{"compound": "zirconium titanium selenide Zr3TiSe8", "space_group": "Amm2", "method": "DFT (r2SCAN)", "harmonic mean of the directional hole effective masses [mₑ]": 0.317}